When HfGe₂SiO₈ (space group C2/m) is calculated with SevenNet-0+D3(BJ) (machine-learned potential), the heat of formation is -2.4 eV atom⁻¹.

We ran DFT (r2SCAN) on NbTa₂N₃ (space group P3m1) and found that its heat of formation is -0.9 eV atom⁻¹.

When Sc₂B₃N₅ (space group R3m) is calculated with PET-OMAD-S (machine-learned potential), the heat of formation is -0.9 eV atom⁻¹.

When CdSnSTe (space group R3m) is calculated with DFT-PBE, the heat of formation is -0.3 eV atom⁻¹.

We ran DFT-PBE on Ga₃Ag₂ (space group P-3m1) and found that its heat of formation is 0.1 eV atom⁻¹.

When Zn₃MgS₂Se₂ (space group P3m1) is calculated with PET-OMAD-S (machine-learned potential), the heat of formation is -0.9 eV atom⁻¹.

When Mg₃SSe₂ (space group Imm2) is calculated with DFT (LDA), the heat of formation is -1.3 eV atom⁻¹.

When SnSiC2 (space group P3m1) (P3m1 order with 38% unlike pairs) is calculated with DFT-PBEsol (remark: doubtful: it includes the strain energy of another functional's geometry), the heat of formation is 0.5 eV atom⁻¹.

When SrBaLi₂H₆ (space group P4/mmm) is calculated with PET-MAD-S 1.6 (machine-learned potential), the heat of formation is -0.6 eV atom⁻¹.

When YAl2Cu3O6 (space group C2/m) is calculated with MACE-MPA-0+D3(BJ) (machine-learned potential), the heat of formation is -2.3 eV atom⁻¹.

When Ni₂PdFe₂Mn (space group Cm) is calculated with SevenNet-l3i5 (machine-learned potential), the heat of formation is 0.0 eV atom⁻¹.

When ScLaP (space group I4/mmm) is calculated with DFT-PBEsol, the heat of formation is -1.1 eV atom⁻¹.